Simulation summary

ordered Mg₀.₅Zn₀.₂₅Cd₀.₂₅S₀.₇₅Se₀.₂₅ (P4/mmm)
functional: rMS-RPBEl
remark: doubtful: the cell and its end members may not have kept one structure
mixing energy relative to Mg₂Cd₂S₃Se and Mg₂Zn₂S₃Se in the P4/mmm structure: 23.03 meV atom⁻¹